Simulation summary

Task: estimate the r²SCAN with HSE06 band edges result for Sr(Si) in 3C-silicon carbide (Δμi = 0 for all elements, relative to the elemental phases) (remark: not converged with the cell's size; not checked against measurements).
Answer: ΔHf (EF = E_VBM + Eg/2) 7.78 eV and defect charge state q (EF at midgap) 1 e